Crystal & Space group & Case & Method & Result \\
\hline
MgBeZn4S6 & Cm & -2% uniaxial strain along [100] & evGW0@r²SCAN & calculated band gap 4.4 eV \\
Bi2FeNaO6 & R3, rhombohedral & - & DFT-PBEsol & magnetic moment 0.5 μB per atom \\